Computed values

| crystal | symmetry | method | result |
|---|---|---|---|
| SrAl₂TeO₆ | C2/c | DFT-HSE06 | theoretical Eg (direct) 4.76 eV; theoretical Eg^SOC 4.68 eV; theoretical minimum direct band gap with spin-orbit coupling 4.73 eV |
| KPu₂S₃ | P6₃/mmc | r²SCAN+rVV10 | μ_Pu 4.91 μ_B |